Computed values

Crystal, Space group, Theory, Remark, Magnetic moment [μB per atom]
Cs3Ti8O16, C2/m, DFT-r2SCAN, the magnetic order is undecided, 0.11
FeCoAlB, F-43m, DFT-r2SCAN, -, 0.00
orthorhombic W2TiB4, "Immm, orthorhombic", DFT-r2SCAN, -, 0.00
CsCdP, Cmcm, DFT-r2SCAN, -, 0.00
orthorhombic Al2Ag6Mg, "Immm, orthorhombic", DFT-r2SCAN, -, 0.00
monoclinic VGd4O4Se3, "P2/m, monoclinic", DFT-r2SCAN, -, 0.00
monoclinic Mn5Ge4O18, "C2/m, monoclinic", DFT-r2SCAN, the magnetic order is undecided, 0.11
monoclinic W3SbSe5, "Cm, monoclinic", r2SCAN+rVV10, the magnetic order is undecided, 0.02
rhombohedral ordered WTe0.5Se1.5, "R3m, rhombohedral", DFT-r2SCAN, -, 0.00
triclinic Ca3Ge7Si5O27, "P1, triclinic", DFT-HSE06, -, 0.00
orthorhombic SnPtS, "Pca2_1, orthorhombic", r2SCAN+rVV10, -, 0.00
monoclinic MoSn2Be3Ag6Te11Cl, "Cm, monoclinic", r2SCAN+rVV10, the magnetic order is undecided, 0.12
trigonal FeBiSr2Sb2O12, "P312, trigonal", DFT-r2SCAN, -, 0.00
Li2MgGe, Fm-3m, DFT-r2SCAN, -, 0.00
Sr29La2O32, I4/mmm, DFT-HSE06, -, 0.00
rhombohedral Cd3S2Cl2, "R-3m, rhombohedral", r2SCAN+rVV10, -, 0.00
hexagonal MoAs, "P-6m2, hexagonal", DFT-r2SCAN, -, 0.00
orthorhombic Be3Cd2Se4S, "Cmc2_1, orthorhombic", r2SCAN+rVV10, -, 0.00
Sm3TaN4, C2/c, DFT-r2SCAN, 4f moments left out, 0.00
monoclinic Rh2BiTe3, "Pm, monoclinic", DFT-r2SCAN, -, 0.00
tetragonal SnGa4In2ZnN8, "P-4, tetragonal", DFT-r2SCAN, -, 0.00
monoclinic Li2VO4H, "P2_1, monoclinic", r2SCAN+D4, -, 0.00
Sc6Ti20WC26, Fm-3m, DFT-r2SCAN, the magnetic order is undecided, 0.02
Ag16Al15ReSe24S8, P1, r2SCANh, -, 0.00